Simulation summary

Compound & Symmetry & System & Theory & Result \\
\hline
ordered Ge₀.₅Sn₀.₅N & R3̄m & at 2.5 GPa & DFT (r2SCAN) & cell length a 3.275 angstrom; length of lattice vector c 16.46 angstrom; theoretical density 7.145 g/cc; average nearest-neighbour interatomic distance 2.287 angstrom; shortest N–neighbor distance in the first coordination shell 2.233 angstrom; longest N bond length in the first coordination shell 2.449 angstrom \\
ZnBiSbTe4 & - & sheet & DFT (PBEsol) & average electron effective mass 0.21 m₀ \\